Simulation summary

TeSe5 in P1, neutral Se vacancy (site 2 of 5), 30-atom cell, Te-rich
functional: PBE+D3
formation enthalpy: 1.1 eV

InGaAlP3 in #8, neutral Al antisite on the P site (Al_P) (next to 2 Al, 1 Ga and 1 In), 36-atom supercell, referenced to the pure elements
functional: SevenNet-l3i5 (machine-learned potential)
formation enthalpy: 2.5 eV

TaNbS2Te2 in #187, neutral vacancy on the Nb sublattice (V_Nb), 24-atom supercell, referenced to the pure elements
functional: r²SCAN+D3(BJ)-ATM
formation enthalpy: 2.0 eV

SnSi3Ge4 in #24, neutral vacancy on the Si sublattice (V_Si) (site 1 of 3), 32-atom supercell, referenced to the pure elements
functional: PET-MAD-S 1.6 (machine-learned potential)
formation enthalpy: 2.6 eV

B2AsSb in #160, neutral vacancy on the B sublattice (V_B) (next to 3 As and 1 Sb), 28-atom supercell, referenced to the pure elements
functional: DFT (LDA)
remark: doubtful: it includes the strain energy of another functional's geometry
formation enthalpy: 1.8 eV

InGaPAs in #160, neutral As antisite on the In site (As_In), biaxially strained by -0.75% in the (0001) plane (ordered-cell indices), supercell of 28 atoms, chemical potentials of the pure elements
functional: PBE+D3(BJ)
remark: doubtful: it includes the strain energy of another functional's geometry
formation enthalpy: 1.7 eV

KPt2S3 in #166, neutral interstitial Pt (Pt_i), 24-atom supercell, referenced to the pure elements
functional: revTPSS
remark: doubtful: it includes the strain energy of another functional's geometry
formation enthalpy: 1.5 eV

beta-Nb2N in #162, neutral interstitial Nb (Nb_i), N-rich case, periodic cell with 27 atoms
functional: DFT (LDA)
remark: doubtful: it includes the strain energy of another functional's geometry
formation enthalpy: 9.7 eV

MgHgSeTe in R3m, neutral Mg vacancy, 28-atom cell, from the pure elements
functional: MACE-MPA-0+D3(BJ) (machine-learned potential)
formation enthalpy: 2.7 eV

W2MoGeSi5 in #42, neutral Ge antisite on the W site (Ge_W), 27-atom supercell, referenced to the pure elements
functional: DFT-PBEsol
remark: doubtful: it includes the strain energy of another functional's geometry
formation enthalpy: 5.0 eV

InGa3Al2N6 in #8, neutral vacancy on the N sublattice (V_N) (next to 1 Al and 3 Ga), 24-atom supercell, referenced to the pure elements
functional: DFT-PBE
formation enthalpy: 3.7 eV

Sc5InN6 in #12, neutral vacancy on the N sublattice (V_N) (next to 1 In and 5 Sc), 24-atom supercell, referenced to the pure elements
functional: DFT-PBEsol
formation enthalpy: 2.9 eV